DFT results

Cs<sub>2</sub>NaOsO<sub>6</sub> in P1
functional: r2SCAN
remark: the magnetic order is undecided
net spin moment: 0.10 μB per atom

Ti<sub>11</sub>B<sub>18</sub>C<sub>2</sub> in P-6m2
functional: r2SCAN
net spin moment: 0.00 μB per atom

MnSnO<sub>3</sub> in R3c
functional: r2SCAN
net spin moment: 0.00 μB per atom

TlPb<sub>2</sub>BiO<sub>4</sub> in P4mm
functional: r²SCAN+rVV10
net spin moment: 0.00 μB per atom